{"formula": "hexagonal In₃AuSr₃Ge₂", "sg": "P-62m", "case": "(10-10) slab, 19.6 Å thick film", "xc": "HSE06", "remark": "doubtful: it includes the strain energy of another functional's geometry", "surface energy γ [J m⁻²]": 0.8}
{"formula": "tetragonal VRb₂F₄", "sg": "I4/mmm", "case": "neutral fluorine-site vacancy (next to 2 V), relative to the pure elements, supercell of 28 atoms", "xc": "LDA", "remark": "doubtful: it includes the strain energy of another functional's geometry", "formation enthalpy [eV]": 7.0}
{"formula": "tetragonal SnGa₂La₅", "sg": "I4/mcm", "case": "neutral lanthanum-site vacancy (14-fold site), relative to the pure elements, supercell of 32 atoms", "xc": "HSE06", "remark": "doubtful: it includes the strain energy of another functional's geometry", "formation enthalpy [eV]": 1.7}
{"formula": "trigonal Sn₈Cu₅Au₃", "sg": "P3m1", "case": "neutral gold-site vacancy (site 1 of 3), supercell size: 48 atoms", "xc": "r²SCAN", "near-Fermi-level density of states (DOS, window half-width ≈ 0.4 eV) [states/eV per atom]": 0.337}
{"formula": "Rh2NiGa3", "sg": "P4/mmm", "case": "neutral Ni vacancy, 24-atom cell, from the pure elements", "xc": "r²SCAN", "formation enthalpy [eV]": 0.3}
{"formula": "tetragonal Hf₄Si₄TeS₃", "sg": "I4mm", "xc": "GGA-PBEsol", "density ρ [g/cm^3]": 8.150, "average nearest-neighbor distance ⟨d_NN⟩ [Å]": 2.600, "cell parameter a [Å]": 4.939, "c lattice constant [Å]": 17.54, "mean interatomic distance between sulfur and its 5 nearest neighbouring atoms [Å]": 2.787, "mean interatomic distance between tellurium and its 5 nearest neighbouring atoms [Å]": 2.889}
{"formula": "Mo4NiCuAl10", "sg": "Pmmm", "case": "neutral Al vacancy (next to 6 Al, 2 Cu and 4 Mo), 32-atom cell, from the pure elements", "xc": "optPBE-vdW", "remark": "doubtful: it includes the strain energy of another functional's geometry", "formation enthalpy [eV]": 2.7}
{"formula": "monoclinic Ir₂Na₂Rb₃KBr₁₂", "sg": "Cm", "xc": "r²SCAN", "remark": "doubtful: it includes the strain energy of another functional's geometry", "excess enthalpy over a mechanical mixture of P-3m1 Rb₂NaIrBr₆ and P-3m1 K₂NaIrBr₆ [meV atom⁻¹]": 0.105}
{"formula": "monoclinic AuCa₂Sr₂", "sg": "C2/m", "xc": "r²SCAN", "remark": "doubtful: the cell's symmetry or starting geometry may have kept it from a lower structure", "near-Fermi-level density of states (DOS, window half-width ≈ 0.4 eV) [states/eV per atom]": 0.992}
{"formula": "cubic CrNaF₆", "sg": "Fm-3m", "case": "(001) slab, 8.1 Å thick film", "xc": "r2SCAN-L", "largest single-site spin moment (m_max) [Bohr magnetons]": 0.935}
{"formula": "Pt3Ga", "sg": "I4/mcm", "case": "(101) surface, 11.2 Å film", "xc": "GGA-PBEsol", "WF [eV]": 5.2}
{"formula": "tetragonal Al₃V₅", "sg": "I-4m2", "case": "(100) slab, 7.4 Å thick film", "xc": "HSEsol", "remark": "doubtful: it includes the strain energy of another functional's geometry", "surface energy γ [J m⁻²]": 2.6}
{"formula": "Ca5In2", "sg": "C2/c", "case": "Zn substituting for In, 1 in 8", "xc": "HSE06", "substitutional energy [eV]": 1.2}
{"formula": "trigonal Ag₂PdF₆", "sg": "P-31m", "xc": "r²SCAN", "cell parameter a [Å]": 5.488, "c lattice constant [Å]": 4.891}
{"formula": "Cu2ZnSiS4", "sg": "Pmn21", "case": "Bi substituting for Si, 1 in 4", "xc": "LDA", "remark": "doubtful: the moment doesn't fit the electron count, so bands are partly filled on this k-mesh", "calculated largest energy gap near the Fermi level [eV]": 1.203, "calculated energy gap between occupied and unoccupied states [eV]": 0.000, "measured": "undoped Cu2ZnSiS4 (orthorhombic, wurtzite-derived, Pmn21): band gap = 3.25 eV"}
{"formula": "monoclinic IrLa₄Se₂S", "sg": "P2/m", "xc": "BLYP", "near-Fermi-level density of states (DOS, window half-width ≈ 0.4 eV) [states/eV per atom]": 0.709}
{"formula": "CaMgS2", "sg": "Cmcm", "xc": "PBEsol+D3(BJ)", "effective mass of electrons [m_0]": 0.57}
{"formula": "WTaSi", "case": "film with its surfaces parallel to the (010) planes, ~9 Å thick ({100} of the parent tetragonal lattice), outermost Ta replaced by Zr", "xc": "GGA-PBEsol", "WF [eV]": 3.5}
{"formula": "MnPd4Cu4", "sg": "I4/mmm", "case": "(110) surface, 11.1 Å film", "xc": "GGA-PBEsol", "total magnetic moment per atom [μB per atom]": 0.5}
{"formula": "Cu2Ni3Sn2", "sg": "Cm", "case": "(010) surface, 5.8 Å film", "xc": "HISS", "near-Fermi-level density of states (DOS, window half-width ≈ 0.2 eV) [states/eV per atom]": 0.256}
{"formula": "trigonal Bi₅SbS₄Te₅", "sg": "P3m1", "case": "nitrogen at the sulfur position (site 1 of 4), substituted fraction x = 1/12", "xc": "PET-OMat-S+D3(BJ) (machine-learned potential)", "substitutional energy [eV]": 2.6}
{"formula": "tetragonal Cu₃RuY₄", "sg": "P4/mmm", "case": "(110) slab, 4.8 Å thick film", "xc": "r²SCAN", "average nearest-neighbor distance ⟨d_NN⟩ [Å]": 2.720, "film thickness measured between the outermost atomic centers [Å]": 2.578, "shortest interatomic distance [Å]": 2.713}
{"formula": "rhombohedral Lu₂Te₃ (lutetium(III) telluride)", "sg": "R-3", "case": "scandium at the lutetium position (site 2 of 3), substituted fraction x = 1/12", "xc": "r²SCAN", "calculated largest energy gap near the Fermi level [eV]": 1.153, "calculated energy gap between occupied and unoccupied states [eV]": 1.153}
{"formula": "Pb₂AlHf₅", "case": "film with its surfaces parallel to the (101) planes, ~7 Å thick", "xc": "GGA-PBEsol", "near-Fermi-level density of states (DOS, window half-width ≈ 0.2 eV) [states/eV per atom]": 0.941}
{"formula": "monoclinic GaHg₂AgSeS₃", "sg": "Cm", "xc": "GGA-PBEsol", "shear sound speed (polycrystalline) [km s⁻¹]": 1.643, "θ_D from elastic constants [K]": 191.2}
{"formula": "Hf5Cu3", "sg": "P4/mmm", "case": "neutral Cu-on-Hf antisite (8-fold site), 32-atom cell", "xc": "GGA-PBEsol", "near-Fermi-level density of states (DOS, window half-width ≈ 0.4 eV) [states/eV per atom]": 0.730}
{"formula": "trigonal CoIrLaO₆", "sg": "P312", "case": "neutral hydrogen interstitial defect, supercell size: 27 atoms", "xc": "r²SCAN", "remark": "doubtful: the average over energy may be far from the value at the Fermi level itself, and can even change the other way", "near-Fermi-level density of states (DOS, window half-width ≈ 0.4 eV) [states/eV per atom]": 0.300}
{"formula": "BiSbSeTe₂", "case": "2D sheet", "xc": "GGA-PBEsol", "calculated largest energy gap near the Fermi level [eV]": 0.688, "calculated energy gap between occupied and unoccupied states [eV]": 0.688}
{"formula": "rhombohedral MgSr₅", "sg": "R32", "case": "lanthanum at the strontium position (next to 3 Mg and 9 Sr), substituted fraction x = 1/20", "xc": "GGA-PBEsol", "substitutional energy [eV]": 0.5}
{"formula": "hexagonal tantalum diboride", "xc": "HSE06", "near-Fermi-level density of states (DOS, window half-width ≈ 0.4 eV) [states/eV per atom]": 0.268}
{"formula": "tetragonal ordered Hf₀.₅Zr₀.₅Ga", "sg": "I-4m2", "xc": "MGGAC", "near-Fermi-level density of states (DOS, window half-width ≈ 0.2 eV) [states/eV per atom]": 0.452}
{"formula": "L12 Ni₃Cr", "sg": "Pm-3m", "xc": "r²SCAN", "elastic tensor component C44 [GPa]": 148.0, "largest single-site spin moment (m_max) [Bohr magnetons]": 2.667, "Poisson's ratio (Voigt–Reuss–Hill average)": 0.290, "polycrystalline longitudinal sound velocity [km s⁻¹]": 6.125, "shear sound speed (polycrystalline) [km s⁻¹]": 3.331, "θ_D from elastic constants [K]": 497.8}